Computed values

Within PW91, the B2 HfCo (110) surface (6.7 Å thick layer) (remark: doubtful: it includes the strain energy of another functional's geometry) is found to have a surface energy γ of 1.88 J m⁻². the rutile SnO2 (110) surface (13.5 Å thick layer) was studied in DFT-PBEsol, where its surface energy γ equals 1.15 J m⁻². In experiments on CeO2 (Fm-3m), the mean surface energy is 1.16 J/m² (surface enthalpy, anhydrous surface, averaged over facets, calorimetry on nanoparticles). Within revPBE+D3(BJ), the CeO2 (100) surface (space group I41/amd, no. 141) (4.2 Å thick layer) (remark: doubtful: it includes the strain energy of another functional's geometry) is found to have a surface energy γ of 0.83 J m⁻². the TaP (110) surface (space group I41md, no. 109) (5.9 Å thick layer) was studied in DFT-r2SCAN, where its surface energy γ equals 2.39 J m⁻². Within PET-OMAD-S (machine-learned potential), the HgZnSe2 (11-20) surface (space group P3m1, no. 156) (8.3 Å thick layer) is found to have a surface energy γ of 0.19 J m⁻². Within r2SCAN+rVV10, the MgCdS2 (11-20) surface (space group P3m1, no. 156) (12.2 Å thick layer) is found to have a surface energy γ of 0.63 J m⁻². the Ag2Se (100) surface (space group P212121, no. 19) (6.7 Å thick layer) was studied in revPBE (remark: doubtful: it includes the strain energy of another functional's geometry), where its surface energy γ equals 0.14 J m⁻². the TiWSi4 (010) surface (space group Amm2, no. 38) (8.4 Å thick layer) was studied in PET-OMAD-S (machine-learned potential), where its surface energy γ equals 2.06 J m⁻².